Simulation summary

Within HSE06+SOC, electrons in Ba2PdF6 in Cmce (remark: The electrons are so heavy that they may hop rather than move in bands, which the calculation assumes) is found to have a Seebeck coefficient at 600 K (doping 1e+18 per cm³) of -806 μV/K, a Seebeck coefficient at 600 K (doping 1e+19 per cm³) of -608 μV/K, a Seebeck coefficient at 600 K (doping 1e+20 per cm³) of -409 μV/K and a Seebeck coefficient at 600 K (doping 1e+21 per cm³) of -205 μV/K.

Holes in Ga2Al4O9 in P-3c1 was studied in r2SCAN+SOC, where its Seebeck coefficient at 600 K (doping 1e+18 per cm³) equals 810 μV/K, its Seebeck coefficient at 600 K (doping 1e+19 per cm³) equals 612 μV/K, its Seebeck coefficient at 600 K (doping 1e+20 per cm³) equals 414 μV/K and its Seebeck coefficient at 600 K (doping 1e+21 per cm³) equals 219 μV/K.

Holes in the valence band of BeZnSn₂As₄ in I-4 was studied in r2SCAN+SOC (remark: The undoped crystal's own electrons and holes change the coefficient by 10 μV/K or more up to 10¹⁸ per cm³ at 900 K, and the second set's often at heavier doping and lower temperature too. Those values hang on the gap, and on giving electrons and holes the same relaxation time. r2SCAN usually makes a gap too narrow. HSE06 gives these bands a gap of 1.09 eV), where its Seebeck coefficient at 600 K (doping 1e+18 per cm³) equals 538 μV/K, its Seebeck coefficient at 600 K (doping 1e+19 per cm³) equals 346 μV/K, its Seebeck coefficient at 600 K (doping 1e+20 per cm³) equals 177 μV/K and its Seebeck coefficient at 600 K (doping 1e+21 per cm³) equals 73 μV/K.

Holes in the valence band of lithium nitridovanadate (Li₇VN₄) in P4₂/nmc was studied in HSE06+SOC, where its Seebeck coefficient at 600 K (doping 1e+18 per cm³) equals 614 μV/K, its Seebeck coefficient at 600 K (doping 1e+19 per cm³) equals 417 μV/K, its Seebeck coefficient at 600 K (doping 1e+20 per cm³) equals 226 μV/K and its Seebeck coefficient at 600 K (doping 1e+21 per cm³) equals 83 μV/K.

Within HSE06+SOC, holes in the valence band of Sr₂MgBi₂ in Cmc2₁ is found to have a Seebeck coefficient at 600 K (doping 1e+18 per cm³) of 464 μV/K, a Seebeck coefficient at 600 K (doping 1e+19 per cm³) of 301 μV/K, a Seebeck coefficient at 600 K (doping 1e+20 per cm³) of 137 μV/K and a Seebeck coefficient at 600 K (doping 1e+21 per cm³) of 35 μV/K.

Electrons in GeO in Pmn21 was studied in r2SCAN+SOC, where its Seebeck coefficient at 600 K (doping 1e+18 per cm³) equals -610 μV/K, its Seebeck coefficient at 600 K (doping 1e+19 per cm³) equals -412 μV/K, its Seebeck coefficient at 600 K (doping 1e+20 per cm³) equals -221 μV/K and its Seebeck coefficient at 600 K (doping 1e+21 per cm³) equals -72 μV/K.

Electrons in Cs2SnSe3 in C2/m was studied in HSE06+SOC, where its Seebeck coefficient at 600 K (doping 1e+18 per cm³) equals -625 μV/K, its Seebeck coefficient at 600 K (doping 1e+19 per cm³) equals -429 μV/K, its Seebeck coefficient at 600 K (doping 1e+20 per cm³) equals -247 μV/K and its Seebeck coefficient at 600 K (doping 1e+21 per cm³) equals -99 μV/K.

Within r2SCAN+SOC, electron carriers in RhAsO₄ in I4₁md (remark: The undoped crystal's own electrons and holes change the coefficient by 10 μV/K or more up to 10¹⁸ per cm³ at 300 K, up to 10¹⁹ at 600 K and up to 10²⁰ at 900 K, and the second set's often at heavier doping and lower temperature too. Those values hang on the gap, and on giving electrons and holes the same relaxation time. r2SCAN usually makes a gap too narrow. HSE06 gives these bands a gap of 1.50 eV) is found to have a Seebeck coefficient at 600 K (doping 1e+18 per cm³) of -199 μV/K, a Seebeck coefficient at 600 K (doping 1e+19 per cm³) of -218 μV/K, a Seebeck coefficient at 600 K (doping 1e+20 per cm³) of -158 μV/K and a Seebeck coefficient at 600 K (doping 1e+21 per cm³) of -44 μV/K.